amorphous oxide with a metal composition of In:Ga:Zn = 1:3:6, O atom (neighbours Ga at 1.86 Å (which has 4 O), Ga at 1.90 Å (4 O), Zn at 2.05 Å (4 O), Zn at 2.10 Å (4 O)), defect-free, quenched sample 8, 1 eV broadening, energy scale calibrated to ZnO's measured peak / LAK with a full core hole on r2SCAN geometries (remark: such values missed their lab check; a learned potential made the glass) / photon energy at which the O K-edge absorption cross section first reaches 0.25 Mb 533.45 eV / center of mass of the O K-edge XAS spectrum between 528 and 548 eV 538.52 eV / position of the 1st of 3 absorption peaks at the O K edge 535.4 eV / O K-edge NEXAFS peak energy (2nd peak out of 3) 537.7 eV / hν at O K-edge XAS peak 3 of 3 546.5 eV